Ge with 50% Si, doped with 10^19.85 cm⁻³ Ga and 10^20 cm⁻³ Sn, grown at 900 °C / VASP (PBEsol with hybrid band edges) (remark: in holes, at the solubility limit) / log₁₀(doping limit/cm⁻³) 20.23
Y₂Hf₄W₉Re₃ (0001) in P3̄m1, different surface termination / DFT (PBE) / surface energy 2.24 J/m²
LuUO₄ in P4/mmm / r2SCAN meta-GGA / ΔHf -3.73 eV atom⁻¹
Rb3GaTe3 in C2/m / HSE06 hybrid DFT / calculated band gap Eg 2.45 eV